{"formula": "Ga–N bond cleavage in GaCl2(H2O)-NH2 (a cluster model of GaN) by H3PO4 in aqueous solution", "case": "3 further explicit waters, etchant at 1 mol/L, a path on which the metal first binds the new group", "xc": "ωB97M-V/C-PCM//B3LYP-D4", "remark": "this method missed its lab check; includes the metal's uptake of water; the metal may hold too few waters", "reactant-complex free energy at 25 °C, referenced to the free reactants [kJ/mol]": 26.2, "Gibbs energy with respect to the infinitely separated reactants of the intermediate with the bond intact and a new group other than water coordinated to the metal at 25 °C [kJ/mol]": -13.6, "ΔG‡(TS2) with respect to the separated reactants for Ga–N bond scission at 25 °C [kJ/mol]": 46.1, "Gibbs free energy of the product complex relative to the separated reactants at 25 °C [kJ/mol]": -20.6}
{"formula": "breaking of the Si-N bond of the SiN_x model cluster Si(NHSiH3)(OH)2-NHSiH3 by the HF/H3O⁺ pair in water", "case": "3 further explicit waters, etchant at 1 mol/L, its parts already together, associative path", "xc": "LC-ωPBE-D3(BJ)/SMD//B3LYP-D4", "remark": "this method missed its lab check", "reactant-complex free energy at 25 °C, referenced to the free reactants [kJ/mol]": 4.7, "Gibbs free energy change at 25 °C from the separated reactants to transition state 1 (Si-F bond-forming step) [kJ/mol]": 32.0, "ΔG for forming the first intermediate, an adduct, from the separate reactants at 25 °C [kJ/mol]": -17.9, "ΔG of TS2 vs. separated reactants (H transfer, 25 °C) [kJ/mol]": -1.7, "G_rel of intermediate 2 (adduct, 25 °C, reference: reactants at infinite separation) [kJ/mol]": -42.6, "Gibbs free energy of the product complex relative to the separated reactants at 25 °C [kJ/mol]": -60.4}
{"formula": "the aqueous cleavage of the Zn-O bond of Zn(OH)(H2O)2-OGa(OH)2(H2O) (a cluster model of an oxide of In, Ga, Zn or Sn, such as IGZO or ITO) by H2O2 (keeping its O-O bond)", "case": "3 further explicit waters, etchant at 1 mol/L, a path on which the metal first binds the new group", "xc": "LC-ωPBE-D3(BJ)/SMD//B3LYP-D4", "remark": "this method missed its lab check; includes the metal's uptake of water; the metal may hold too few waters; forms with a further bridge, which can be much lower, were left out", "reactant-complex free energy at 25 °C, referenced to the free reactants [kJ/mol]": 1.5, "ΔG_TS1 vs. isolated reactants (Zn–O bond making plus 2 H transfers, T = 25 °C) [kJ/mol]": 16.6, "Gibbs energy with respect to the infinitely separated reactants of the intermediate with the bond intact and a new group other than water coordinated to the metal at 25 °C [kJ/mol]": 4.9, "ΔG‡(TS2) with respect to the separated reactants for Zn–O bond scission at 25 °C [kJ/mol]": 17.4, "Gibbs free energy of the product complex relative to the separated reactants at 25 °C [kJ/mol]": 15.7}
{"formula": "peracetic acid oxidation of the Ge-H bond of the germanium model cluster GeH(GeH3)(OH)-H in water", "case": "3 further explicit waters, etchant at 1 mol/L, one-step oxidation", "xc": "r²SCAN-D4/SMD//B3LYP-D4", "remark": "this method missed its lab check", "reactant-complex free energy at 25 °C, referenced to the free reactants [kJ/mol]": 15.4, "free energy barrier from the separated reactants at 25 °C for forming Ge–O and H–O bonds and breaking Ge–H and O–O bonds with transfer of 2 H [kJ/mol]": 59.1, "Gibbs free energy of the product complex relative to the separated reactants at 25 °C [kJ/mol]": -358.9}
{"formula": "aqueous cleavage of the Si-F bond of Si(OSiH3)2(OH)-F (a cluster model of fluorinated SiO2) by acid hydrolysis with H3O⁺", "case": "3 further explicit waters, etchant at 1 mol/L, associative path", "xc": "LC-ωPBE-D3(BJ)/SMD//B3LYP-D4", "remark": "this method missed its lab check; probably too high, as the hydronium must stay beside the bond", "reactant-complex free energy at 25 °C, referenced to the free reactants [kJ/mol]": 37.5, "Gibbs free energy change at 25 °C from the separated reactants to transition state 1 (Si-O bond-forming step) [kJ/mol]": 70.4, "free energy of the adduct intermediate relative to the isolated reactants at 25 °C [kJ/mol]": 65.3, "ΔG(TS2, Si–F cleavage + H transfer) vs. separated reactants at 25 °C [kJ/mol]": 92.3, "Gibbs free energy of the product complex relative to the separated reactants at 25 °C [kJ/mol]": 63.9}
{"formula": "aqueous cleavage of the Si-O bond of Si(OSiH3)(OH)2-OSiH3 (a cluster model of SiO2) by water (helped by NH4⁺)", "case": "3 further explicit waters, etchant at 1 mol/L, associative path", "xc": "LC-ωPBE-D3(BJ)/SMD//B3LYP-D4", "remark": "this method missed its lab check", "reactant-complex free energy at 25 °C, referenced to the free reactants [kJ/mol]": 19.8, "ΔG for forming the first intermediate, an adduct, from the separate reactants at 25 °C [kJ/mol]": 66.4, "ΔG of TS2 vs. separated reactants (H transfer, 25 °C) [kJ/mol]": 89.1, "G_rel of intermediate 2 (adduct, 25 °C, reference: reactants at infinite separation) [kJ/mol]": 91.3, "G(INT3, adduct) − G(separated reactants) at 25 °C [kJ/mol]": 78.1, "ΔG(TS4) vs. separated reactants (Si–O cleavage, 25 °C) [kJ/mol]": 82.7}
{"formula": "water attack on cluster-modeled SiGe (Ge(SiH3)(OH)2-SiH3) with Ge-Si bond rupture in aqueous solution", "case": "3 further explicit waters, in pure water, associative path", "xc": "ωB97M-V/C-PCM//B3LYP-D4", "remark": "this method missed its lab check", "reactant-complex free energy at 25 °C, referenced to the free reactants [kJ/mol]": 7.5, "ΔG for forming the first intermediate, an adduct, from the separate reactants at 25 °C [kJ/mol]": 104.7, "ΔG‡(TS2) with respect to the separated reactants for Ge–Si bond scission at 25 °C [kJ/mol]": 165.3, "G(INT2) − G(separated reactants) at 25 °C (bond broken, new group on the center) [kJ/mol]": 159.4, "Gibbs free energy of the product complex relative to the separated reactants at 25 °C [kJ/mol]": -13.8}
{"formula": "Si–N bond cleavage in the silicon oxynitride cluster model Si(OSiH3)2(NH2)-NHSiH3 by H3PO4 in aqueous solution", "case": "3 further explicit waters, etchant at 1 mol/L, associative path", "xc": "ωB97M-V/C-PCM//B3LYP-D4", "remark": "this method missed its lab check", "reactant-complex free energy at 25 °C, referenced to the free reactants [kJ/mol]": 9.9, "Gibbs free energy change at 25 °C from the separated reactants to transition state 1 (Si-O bond-forming step) [kJ/mol]": 21.3, "ΔG for forming the first intermediate, an adduct, from the separate reactants at 25 °C [kJ/mol]": -8.3, "ΔG(separated reactants → TS2) at 25 °C with 2 H transfers in TS2 [kJ/mol]": 27.5, "G_rel of intermediate 2 (adduct, 25 °C, reference: reactants at infinite separation) [kJ/mol]": -12.3, "Gibbs free energy of TS3 (Si-N bond cleavage) relative to the separated reactants at 25 °C [kJ/mol]": 4.0}
{"formula": "the aqueous oxidation of the Ge-Ge bond of GeH2(GeH3)-GeH3 (a cluster model of germanium) by HO2⁻", "case": "3 further explicit waters, etchant at 1 mol/L, one-step oxidation", "xc": "LC-ωPBE-D3(BJ)/SMD//B3LYP-D4", "remark": "this method missed its lab check", "reactant-complex free energy at 25 °C, referenced to the free reactants [kJ/mol]": 16.7, "Gibbs energy of the transition state relative to the separated reactants (2 Ge-O bonds form, Ge-Ge breaks, O-O breaks and H transfer, 25 °C) [kJ/mol]": 148.7, "Gibbs free energy of the product complex relative to the separated reactants at 25 °C [kJ/mol]": -318.7}
{"formula": "the aqueous cleavage of the Si-O bond of SiF3-OB(OH)3⁻ (a cluster model of borosilicate glass) by HF", "case": "3 further explicit waters, etchant at 1 mol/L, associative path", "xc": "PBE0-D3(BJ)/SMD//B3LYP-D4", "remark": "this method missed its lab check", "reactant-complex free energy at 25 °C, referenced to the free reactants [kJ/mol]": 4.4, "Gibbs free energy change at 25 °C from the separated reactants to transition state 1 (Si-F bond-forming step) [kJ/mol]": 18.5, "ΔG for forming the first intermediate, an adduct, from the separate reactants at 25 °C [kJ/mol]": -14.5, "ΔG of TS2 vs. separated reactants (H transfer, 25 °C) [kJ/mol]": 2.5, "G_rel of intermediate 2 (adduct, 25 °C, reference: reactants at infinite separation) [kJ/mol]": 1.3, "free energy of the Si–O bond-forming transition state TS3 relative to the isolated reactants at 25 °C [kJ/mol]": 13.6}
{"formula": "Si–O bond cleavage in SiF3-OSi(OH)3 (SiO2 cluster model) by HF with H3PO4 in aqueous solution", "case": "3 further explicit waters, etchant at 1 mol/L, its parts already together, associative path", "xc": "ωB97M-V/C-PCM//B3LYP-D4", "remark": "this method missed its lab check", "reactant-complex free energy at 25 °C, referenced to the free reactants [kJ/mol]": 42.0, "free energy of TS1 (Si–F formation with H transfer) relative to the isolated reactants at 25 °C [kJ/mol]": 49.7, "ΔG for forming the first intermediate, an adduct, from the separate reactants at 25 °C [kJ/mol]": 19.8, "G(TS2) − ΣG(isolated reactants) for the Si–O bond-forming step at 25 °C [kJ/mol]": 44.0, "G_rel of intermediate 2 (adduct, 25 °C, reference: reactants at infinite separation) [kJ/mol]": 34.6, "G(INT3, adduct) − G(separated reactants) at 25 °C [kJ/mol]": 31.9}
{"formula": "the aqueous cleavage of the Si-O bond of Si(CH3)2(OH)-OSiH3 (a cluster model of a low-k organosilicate) by HF2⁻", "case": "3 further explicit waters, etchant at 1 mol/L, associative path", "xc": "PBE0-D3(BJ)/SMD//B3LYP-D4", "remark": "this method missed its lab check", "reactant-complex free energy at 25 °C, referenced to the free reactants [kJ/mol]": 17.9, "Gibbs free energy change at 25 °C from the separated reactants to transition state 1 (Si-F bond-forming step) [kJ/mol]": 74.8, "free energy of the adduct intermediate relative to the isolated reactants at 25 °C [kJ/mol]": 68.2, "ΔG(TS2, Si–O cleavage + H transfer) vs. separated reactants at 25 °C [kJ/mol]": 68.1, "Gibbs free energy of the product complex relative to the separated reactants at 25 °C [kJ/mol]": 19.3}
{"formula": "Ge–Si bond cleavage in GeH(SiH3)(OH)-SiH3 (a cluster model of SiGe) by OH⁻ in aqueous solution", "case": "3 further explicit waters, etchant at 1 mol/L, associative path", "xc": "r²SCAN-D4/SMD//B3LYP-D4", "remark": "this method missed its lab check", "reactant-complex free energy at 25 °C, referenced to the free reactants [kJ/mol]": 3.5, "free energy of TS1 (Ge–O formation with H transfer) relative to the isolated reactants at 25 °C [kJ/mol]": 30.2, "ΔG for forming the first intermediate, an adduct, from the separate reactants at 25 °C [kJ/mol]": 30.2, "ΔG‡(TS2) with respect to the separated reactants for Ge–Si bond scission at 25 °C [kJ/mol]": 83.0, "G(INT2) − G(separated reactants) at 25 °C (bond broken, new group on the center) [kJ/mol]": 75.8, "ΔG(TS3, H transfer) vs. separated reactants at 25 °C [kJ/mol]": 71.8}
{"formula": "Si–N bond cleavage in Si(CH3)3-NHSiH3 (a cluster model of SiCN) by F⁻ in aqueous solution", "case": "3 further explicit waters, etchant at 1 mol/L, direct path with no adduct", "xc": "r²SCAN-D4/SMD//B3LYP-D4", "remark": "this method missed its lab check", "reactant-complex free energy at 25 °C, referenced to the free reactants [kJ/mol]": 29.2, "Gibbs free energy of the transition state (Si–F formation, Si–N cleavage and H transfer) relative to the separated reactants at 25 °C [kJ/mol]": 95.8, "Gibbs free energy of the product complex relative to the separated reactants at 25 °C [kJ/mol]": 53.8}
{"formula": "attack of aqueous HF2⁻ on the SiGe cluster model Si(GeH3)2(OH)-SiH3 with cleavage of the Si–Si bond", "case": "3 further explicit waters, etchant at 1 mol/L, associative path", "xc": "r²SCAN-D4/SMD//B3LYP-D4", "remark": "this method missed its lab check", "reactant-complex free energy at 25 °C, referenced to the free reactants [kJ/mol]": 13.1, "ΔG_TS1 vs. isolated reactants (Si–F bond making plus 2 H transfers, T = 25 °C) [kJ/mol]": 46.1, "ΔG for forming the first intermediate, an adduct, from the separate reactants at 25 °C [kJ/mol]": 36.7, "ΔG(separated reactants → TS2) for Si–Si bond cleavage at 25 °C [kJ/mol]": 75.3, "G(INT2) − G(separated reactants) at 25 °C (bond broken, new group on the center) [kJ/mol]": 63.8, "Gibbs free energy of the product complex relative to the separated reactants at 25 °C [kJ/mol]": -81.7}
{"formula": "aqueous cleavage of the Si-Si bond of Si(OH)-Si across the dimer of a nine-atom cage cut from Si(100) and capped with H (a cluster model of silicon) by water", "case": "3 further explicit waters, in pure water, direct path with no adduct", "xc": "LC-ωPBE-D3(BJ)/SMD//B3LYP-D4", "remark": "this method missed its lab check", "reactant-complex free energy at 25 °C, referenced to the free reactants [kJ/mol]": 8.3, "ΔG‡ relative to separated reactants at 25 °C (TS1: Si–O forming, Si–Si breaking, H transfer) [kJ/mol]": 85.6, "ΔG of the intermediate vs. separated reactants (bond broken, new group bound to the center, 25 °C) [kJ/mol]": 73.2, "ΔG(separated reactants → TS2) at 25 °C with 2 H transfers in TS2 [kJ/mol]": 74.5, "Gibbs free energy of the product complex relative to the separated reactants at 25 °C [kJ/mol]": -67.1}